We ran r²SCAN+rVV10 on K2CrSe2 (space group Ibam) (remark: not the ground state) and found that its density of states within about 0.2 eV of the Fermi level is 0.371 states/eV per atom, its spin polarisation near the Fermi level is 100 % and its largest spin moment on one atom is 3.653 μB.
We ran LDA (VWN) on TaCo2B4 (space group Immm) and found that its density of states within about 0.2 eV of the Fermi level is 0.281 states/eV per atom.
We ran r²SCAN on YFeB (space group P4/nmm) (at 4 GPa) (remark: doubtful: it relaxed to a cell whose proportions differ from the given one's by over 8%) and found that its density of states within about 0.2 eV of the Fermi level is 0.581 states/eV per atom, its spin polarisation near the Fermi level is -28.66 % and its largest spin moment on one atom is 1.819 μB.
When face-centered tetragonal In is calculated with rVV10, the density of states within about 0.2 eV of the Fermi level is 0.477 states/eV per atom and the mean Fermi velocity is 13.72 10⁵ m/s.
We ran GGA-PBEsol on Fe₃Co₄Pd (space group Pm) (-1.5% biaxial strain in the (001) plane) and found that its density of states within about 0.2 eV of the Fermi level is 0.859 states/eV per atom, its spin polarisation near the Fermi level is -60.64 %, its largest spin moment on one atom is 2.640 μB, its energy relative to the unstrained cell is 2.230 meV/atom and its mean in-plane stress, positive in tension is -2.073 GPa.
We ran GGA-PBEsol on YNi₂Mg₃ (space group P6/mmm) and found that its density of states within about 0.2 eV of the Fermi level is 0.607 states/eV per atom.
We ran r²SCAN on BaIrGeO₆ (space group P312) (+2% biaxial strain in the (0001) plane) (remark: doubtful: the average over energy may be far from the value at the Fermi level itself, and can even change the other way) and found that its density of states within about 0.2 eV of the Fermi level is 0.187 states/eV per atom.
When Nb₃Mo₃PbGe (space group R3) (+2% uniaxial strain along [0001]) is calculated with DFT-LDA, the density of states within about 0.2 eV of the Fermi level is 0.458 states/eV per atom.
When ZrTa₃ (space group Fm3̄m) is calculated with sX-LDA, the density of states within about 0.2 eV of the Fermi level is 1.349 states/eV per atom and the mean Fermi velocity is 5.406 10⁵ m/s.
We ran OFR2 on BaSrFe₂O₆ (space group P4/mmm) (+6.75% shear strain between [001] and [100]) and found that its density of states within about 0.2 eV of the Fermi level is 0.219 states/eV per atom and its largest spin moment on one atom is 2.994 μB.
When WMnFeZn (space group F-43m) (on the lattice of WMnFeAl) is calculated with PBEsol+SOC, the density of states within about 0.2 eV of the Fermi level is 0.933 states/eV per atom, the largest spin moment on one atom is 0.634 μB and the largest orbital moment on one atom, in size is 0.027 μB.
We ran MS-PBEl on Zr₃W₃Ir₂ (space group Pmm2) and found that its density of states within about 0.2 eV of the Fermi level is 0.667 states/eV per atom.
We ran HSE on PaAsTe (space group P4/nmm) and found that its density of states within about 0.2 eV of the Fermi level is 0.692 states/eV per atom.
When HfTaV₂C₄ (space group C2/m) (+4.5% uniaxial strain along [100], other dimensions held) is calculated with BEEF-vdW (remark: doubtful: the average over energy may be far from the value at the Fermi level itself, and can even change the other way), the density of states within about 0.2 eV of the Fermi level is 0.433 states/eV per atom.
When Nb₆FeBi₂ (space group P6̄2m) (-4.5% biaxial strain in the (11-20) plane) is calculated with HSEsol+SOC, the density of states within about 0.2 eV of the Fermi level is 0.572 states/eV per atom.
We ran HSE on Y₂Co₅Sb₂ (space group P4/mmm) and found that its density of states within about 0.2 eV of the Fermi level is 0.275 states/eV per atom, its spin polarisation near the Fermi level is 10.43 % and its largest spin moment on one atom is 2.165 μB.
We ran LAK on Sc6TeSe (space group Amm2) and found that its density of states within about 0.2 eV of the Fermi level is 0.999 states/eV per atom.
When LaPd₂Ga (space group P6₃/mmc) is calculated with GGA-PBEsol, the density of states within about 0.2 eV of the Fermi level is 0.505 states/eV per atom.
When CaRhSe₃ (space group Cmcm) (+2% biaxial strain in the (001) plane) is calculated with HSE, the density of states within about 0.2 eV of the Fermi level is 0.328 states/eV per atom.
When Br (space group I4/mmm) is calculated with rVV10, the density of states within about 0.2 eV of the Fermi level is 0.465 states/eV per atom and the mean Fermi velocity is 11.95 10⁵ m/s.
When LaY₄Cd₅ (space group P4/mmm) is calculated with HSE, the density of states within about 0.2 eV of the Fermi level is 0.626 states/eV per atom.
When PtRhNiAl3 (space group P4mm) (+1.2% uniaxial strain along [110]) is calculated with HISS+SOC, the density of states within about 0.2 eV of the Fermi level is 0.227 states/eV per atom, the energy relative to the unstrained cell is 1.410 meV/atom and the uniaxial stress, positive in tension is 2.905 GPa.
We ran PBEsol+SOC on TiNb₂In (space group P4₂/mmc) and found that its density of states within about 0.2 eV of the Fermi level is 1.447 states/eV per atom.
We ran r²SCAN on MoCoPd₂ (space group P4/mmm) and found that its density of states within about 0.2 eV of the Fermi level is 1.229 states/eV per atom, its mean Fermi velocity is 2.621 10⁵ m/s, its spin polarisation near the Fermi level is 21.75 % and its largest spin moment on one atom is 1.624 μB.
We ran vdW-DF-cx on Ba₂SrIrSe₆ (space group Fm3̄m) (remark: doubtful: a missing or small moment may come from starting with too little spin, or none) and found that its density of states within about 0.2 eV of the Fermi level is 1.363 states/eV per atom.
When Zr₅Ru₄In (space group P4/mmm) is calculated with r²SCAN (remark: doubtful), the density of states within about 0.2 eV of the Fermi level is 0.324 states/eV per atom.
When SrPtGa2Si (space group I4mm) (at 7.5 GPa) is calculated with SCAN, the density of states within about 0.2 eV of the Fermi level is 0.355 states/eV per atom.
When Ba2RhPdSn4 (space group Amm2) (at 1.5 GPa) is calculated with GGA-PBEsol, the density of states within about 0.2 eV of the Fermi level is 0.436 states/eV per atom.
When Co₇Sn (space group Fm3̄m) (on the lattice of Rh7Sn) is calculated with GGA-PBEsol, the density of states within about 0.2 eV of the Fermi level is 1.820 states/eV per atom, the spin polarisation near the Fermi level is -75.63 % and the largest spin moment on one atom is 1.988 μB.
We ran HSEsol on IrCoAl2 (space group P4/mmm) (+3% biaxial strain in the (001) plane) and found that its density of states within about 0.2 eV of the Fermi level is 0.179 states/eV per atom, its spin polarisation near the Fermi level is 0.04 % and its largest spin moment on one atom is 0.970 μB.
We ran LDA+SOC on CaInPb (space group P6₃/mmc) (at 2 GPa) and found that its density of states within about 0.2 eV of the Fermi level is 0.408 states/eV per atom.
When Nb₂SiC (space group P6₃/mmc) (-1% biaxial strain in the (0001) plane) is calculated with OFR2, the density of states within about 0.2 eV of the Fermi level is 0.349 states/eV per atom, the energy relative to the unstrained cell is 2.433 meV/atom and the mean in-plane stress, positive in tension is -2.776 GPa.